Simulation summary

Calculations on hexagonal Ca<sub>3</sub>NSb [P6<sub>3</sub>/mmc] with HSE06 yield a computed smallest direct gap of 1.71 eV and a computed E<sub>g</sub> (with SOC) of 1.57 eV. With HSE06, we obtain for orthorhombic AsCa<sub>5</sub>GeNaO<sub>2</sub> [Pmma] a computed smallest direct gap of 0.69 eV and a computed E<sub>g</sub> (with SOC) of 0.64 eV. With HSE06, we obtain for monoclinic H<sub>6</sub>MgS<sub>14</sub>Sc<sub>8</sub>Se<sub>2</sub> [C2] a computed smallest direct gap of 2.50 eV and a computed E<sub>g</sub> (with SOC) of 2.47 eV. Calculations on triclinic Be<sub>7</sub>Mg<sub>4</sub>SiTe<sub>12</sub> [P1] with HSEsol yield a computed smallest direct gap of 1.72 eV, a computed E<sub>g</sub> (with SOC) of 1.40 eV, a mass density of 4.67 g/cc and a decomposition energy (negative if stable) of 112 meV atom⁻¹. With r2SCAN+rVV10, we obtain for ilmenite-type LiAsO3 [R-3] a computed smallest direct gap of 4.85 eV. Calculations on orthorhombic KLiO [Cmce] with HSE06 yield a computed smallest direct gap of 4.27 eV. With HSE06, we obtain for tetragonal Gd<sub>2</sub>Mg<sub>2</sub>NO<sub>11</sub>Si<sub>3</sub>Y [I-4] a computed smallest direct gap of 3.55 eV and a computed E<sub>g</sub> (with SOC) of 3.55 eV. Calculations on orthorhombic AgCdMgSe<sub>4</sub>Tl [P222<sub>1</sub>] with HSE06 yield a computed smallest direct gap of 0.85 eV and a computed E<sub>g</sub> (with SOC) of 0.77 eV. Calculations on triclinic Al<sub>2</sub>MgO<sub>24</sub>Si<sub>10</sub> [P1] with HSE06 yield a computed smallest direct gap of 5.83 eV. As measured, AgAlS2 (chalcopyrite, I-42d) has a band gap of 3.13 eV. Calculations on tetragonal AgAlS<sub>2</sub> [P-4m2] with HSE06 yield a computed smallest direct gap of 2.73 eV. With HSE06, we obtain for trigonal Hf<sub>4</sub>KO<sub>24</sub>Sb<sub>2</sub>Te<sub>2</sub>Y<sub>3</sub> [P-3] a computed smallest direct gap of 5.16 eV. Calculations on orthorhombic CaGeO<sub>4</sub>Zn [Pnma] with HSE06 yield a computed smallest direct gap of 4.44 eV and a computed E<sub>g</sub> (with SOC) of 4.44 eV. With HSE06, we obtain for PbZrO4 [I41/a] a computed smallest direct gap of 2.97 eV. With HSE06, we obtain for pyrite-type CdSe<sub>2</sub> a computed smallest direct gap of 1.72 eV and a computed E<sub>g</sub> (with SOC) of 1.47 eV. With HSE06, we obtain for triclinic Hf<sub>3</sub>O<sub>12</sub>Sc<sub>4</sub> [P-1] a computed smallest direct gap of 6.09 eV. With r2SCANh, we obtain for triclinic GeLi<sub>4</sub>Mg<sub>2</sub>S<sub>8</sub>Si<sub>3</sub>Te<sub>4</sub> [P1] a computed smallest direct gap of 2.76 eV, a computed E<sub>g</sub> (with SOC) of 2.58 eV, a mass density of 3.13 g/cc and a decomposition energy (negative if stable) of 60 meV atom⁻¹. Calculations on monoclinic FePSe [P2<sub>1</sub>/c] with HSE06 yield a computed smallest direct gap of 1.20 eV. Calculations on rhombohedral BPS<sub>3</sub> [R-3] with HSE06 yield a computed smallest direct gap of 4.08 eV. With HSE06, we obtain for orthorhombic O<sub>4</sub>SrTe [Pbcn] a computed smallest direct gap of 4.34 eV. Calculations on monoclinic Bi<sub>2</sub>Cs<sub>2</sub>Na<sub>2</sub>S<sub>3</sub>Te [Pc] with HSE06 yield a computed smallest direct gap of 2.12 eV. With HSE06, we obtain for tetragonal Ce<sub>2</sub>O<sub>4</sub>Sr [I-42d] a computed smallest direct gap of 3.55 eV and a computed E<sub>g</sub> (with SOC) of 3.48 eV. With HSE06, we obtain for monoclinic GaNdO<sub>12</sub>Pb<sub>2</sub>SrTi<sub>3</sub> [P2<sub>1</sub>] (remark: 4f levels left out) a computed smallest direct gap of 3.65 eV and a computed E<sub>g</sub> (with SOC) of 3.48 eV. With HSEsol, we obtain for trigonal AuMg<sub>2</sub>O<sub>4</sub>Sc [P-3m1] a computed smallest direct gap of 3.11 eV, a computed E<sub>g</sub> (with SOC) of 2.84 eV, a mass density of 5.89 g/cc and a decomposition energy (negative if stable) of 55 meV atom⁻¹. Calculations on MgTe2O5 [Pbcn] with HSE06 yield a computed smallest direct gap of 3.37 eV. Calculations on rhombohedral O<sub>3</sub>Sn<sub>2</sub> [R-3] with HSE06 yield a computed smallest direct gap of 3.49 eV and a computed E<sub>g</sub> (with SOC) of 3.26 eV. With HSE06, we obtain for trigonal HgO<sub>6</sub>TeTi [P312] a computed smallest direct gap of 3.74 eV. Calculations on monoclinic Ag<sub>2</sub>S<sub>12</sub>W<sub>5</sub> [P2] with HSE06 yield a computed smallest direct gap of 2.04 eV and a computed E<sub>g</sub> (with SOC) of 1.62 eV. Calculations on MgBe4Ga2Si2N8 [P2/c] with HSE06 yield a computed smallest direct gap of 4.07 eV. Calculations on Cs7SbTe2 [P2/m] with HSE06 yield a computed smallest direct gap of 0.92 eV and a computed E<sub>g</sub> (with SOC) of 0.86 eV. With HSE06, we obtain for hexagonal Ba<sub>3</sub>BrCa<sub>4</sub>ClH<sub>12</sub> [P-6] a computed smallest direct gap of 4.35 eV and a computed E<sub>g</sub> (with SOC) of 3.71 eV. With HSE06, we obtain for trigonal Cu<sub>2</sub>GeSe<sub>4</sub>Sr [P3<sub>1</sub>21] a computed smallest direct gap of 1.69 eV. With HSE06, we obtain for orthorhombic Al<sub>7</sub>N<sub>6</sub>O<sub>2</sub>Rb [Cmc2<sub>1</sub>] a computed smallest direct gap of 4.82 eV.